First-principles data

With DFT-r2SCAN, we obtain for LiAl(TeO3)2 [P3m1] a net magnetic moment μ of 0.00 Bohr magnetons per atom.